Computed values

Crystal, Space group, Case, Theory, Remark, Quadrupole coupling constant e²qQ/h for ⁵¹V [MHz]
4H-SiC, P63mc, "vanadium (V, which isn't a vacancy) on Si's site next to interstitial F, 4H polytype, charge +1, spin 1/2, on the quasi-cubic site of Si, about C1 symmetry, nucleus: V with 1 F at 1.85 Å, 4 C at 1.91 to 2.14 Å and 3 Si at 2.52 to 2.57 Å, part of the defect and with the most spin", r²SCAN on HSE06 geometries, "not checked against measurements; the sign means little, as η is near 1", -4.12